At the r2SCAN+U level, hexagonal CeBr3 [P6_3/m] shows a heat of formation of -2.25 eV per atom. In the lab, it shows a formation enthalpy of -891.4 kJ/mol (298 K).
According to r2SCAN+rVV10, tetragonal Cs3Rh4P4 [P4mm] has a heat of formation of -0.70 eV per atom.
According to r2SCAN+rVV10, tetragonal Tl2CdGeSe4 [I-42m] has a heat of formation of -0.53 eV per atom.
At the r2SCANh level, rhombohedral Cu3SbSe3 [R-3] shows a heat of formation of -0.18 eV per atom. When Cu3SbSe3 (Pnma) is measured, the formation enthalpy is -164 kJ/mol (298 K, EMF).